Calculations on the reaction N2H4* → 2 NH2* on Ru(0001) precovered with 5.9 Cl per nm² (1.02 nm² cell) with harmonic transition-state theory on optB88-vdW//rev-vdW-DF2 (remark: the same calculation in rev-vdW-DF2 missed its lab check on clean surfaces' barriers) yield a log10 of the forward rate constant in s⁻¹ at 200 °C of 9.3, a log10 of the forward rate constant in s⁻¹ at 300 °C of 10.0, a log10 of the forward rate constant in s⁻¹ at 400 °C of 10.5 and a base-10 logarithm of the per-site reverse rate constant in s⁻¹ at 300 °C and unit coverages of -0.5.
Calculations on the conversion of adsorbed CH2C(O)CHCO and adsorbed oxygen into adsorbed CHC(O)CHCO and adsorbed OH on Rh(100) with harmonic transition-state theory on RPBE//rev-vdW-DF2 yield a log10 k_fwd (s⁻¹ per site, unit coverages) at 200 °C of -0.1, a log10 k_fwd (s⁻¹ per site, unit coverages) at 300 °C of 2.1, a log10 k_fwd (s⁻¹ per site, unit coverages) at 400 °C of 3.7 and a base-10 logarithm of the per-site reverse rate constant in s⁻¹ at 300 °C and unit coverages of 3.5.
Calculations on the reaction Ir(EtCp)(cod)* + O* → Ir(cod)* + cyclo[C(CH2CH3)(O)CHCHCHCH]* on Ir(100) (cod: 1,5-cyclooctadiene) with harmonic transition-state theory on optB88-vdW//rev-vdW-DF2 (remark: the same calculation in rev-vdW-DF2 missed its lab check on barriers; the path may rise further; only an estimate, as no saddle converged) yield a log10 k_fwd (s⁻¹ per site, unit coverages) at 200 °C of 7.8, a log10 k_fwd (s⁻¹ per site, unit coverages) at 300 °C of 8.6, a log10 k_fwd (s⁻¹ per site, unit coverages) at 400 °C of 9.2 and a base-10 logarithm of the per-site reverse rate constant in s⁻¹ at 300 °C and unit coverages of -18.3.
Calculations on the loss of one H atom from adsorbed HCOOH to the Mo(321) surface, leaving COOH* and H*, at a chlorine precoverage of 7.2 atoms per nm² (slab cell with a surface area of 1.11 nm²) with harmonic transition-state theory on optB88-vdW//rev-vdW-DF2 (remark: the same calculation in rev-vdW-DF2 missed its lab check on clean surfaces' barriers; the layer rearranges into a higher form than its reference, and a lower one may exist; the barrier may be too high, as the path starts above the reactants' lowest state) yield a log10 of the forward rate constant in s⁻¹ at 200 °C of 6.8, a log10 of the forward rate constant in s⁻¹ at 300 °C of 7.8 and a log10 of the forward rate constant in s⁻¹ at 400 °C of 8.5.